{"compound": "ScZrCu4Sn2", "space_group": "P-6m2, hexagonal", "method": "PBE", "ρ [g/cm3]": 7.56, "ΔE vs. competing phases [meV atom⁻¹]": 18, "atomization energy per atom [eV/atom]": 4.18, "density of states at the Fermi level [per eV per atom]": 0.26}
{"compound": "As in Al12Ga24N36", "method": "HSE06 with charge correction, and PBE+U band edges corrected to HSE06", "defect level above the VBM [eV]": 0.7891}
{"compound": "TlGaF6", "space_group": "R-3, rhombohedral", "method": "optB86b-vdW", "average volume per atom [A^3/atom]": 13}
{"compound": "GeO2, doped with 10^15 cm⁻³ Al, grown at 1300 °C with anion share 1 and 10^0 bar of hydrogen, annealed at 1300 °C", "method": "VASP (PBEsol)", "remark": "hydrogen from H2 or its compound with the anion, whichever gives it the lower chemical potential", "E_A − E_V [eV]": 0.112}